At the r2SCAN on HSE06 geometries level, a Sc interstitial defect in diamond cubic Si (space group No. 227) (charge +1, spin 1, about C3v symmetry, nucleus: Si with 4 Si at 2.35 to 2.48 Å and 1 Sc at 2.77 Å, 2.77 Å from the atom with the most spin, mean of 3 alike) (remark: the ground state is unsure) shows a net spin on the atom (in its Voronoi cell) of 0.071 electrons.

At the r2SCAN on HSE06 geometries level, O on C's site next to interstitial F in 4H-SiC (space group P63mc) (4H polytype, charge 0, spin 1/2, on the quasi-cubic site of C, about Cs symmetry, nucleus: F with 2 Si at 1.67 to 1.98 Å, part of the defect, 1.98 Å from the atom with the most spin) shows a net spin on the atom (in its Voronoi cell) of 0.019 electrons.